Simulation summary

| compound | space group | case | method | mean B 1s BE (with core hole) [eV] | range of B 1s core-level binding energies across sites [eV] |
|---|---|---|---|---|---|
| Al1 B2 Bi1 O6 | C2 | element: B | r2SCAN, with a core hole | 189.06 | 0.00 |